compound  system  functional  remark  shortest bond from adsorbate Cl to surface Al [Å]  shortest bond from adsorbate Cl to surface Rh [Å]
atomic Cl adsorbed on Al/Rh-terminated RhAl(110) precovered with 5.9 AlCl per nm²  1.01 nm² cell  rev-vdW-DF2  an adsorbed state may be short-lived  2.44  2.57